Calculated properties

At the r2SCAN+rVV10 level, the thallium zinc telluride Tl2Zn5Te6 [Pm] shows a volume of 29 Å³/atom. According to DFT (r2SCAN), the potassium carbide KC5 [Pmmm] has a volume of 12 Å³/atom. At the r2SCAN+rVV10 level, Li2H4TeO6 [C2/m] shows a volume of 9 Å³/atom. According to DFT (r2SCAN), Cu16Zn8Ge7TeS32 [P-4] has a volume of 19 Å³/atom.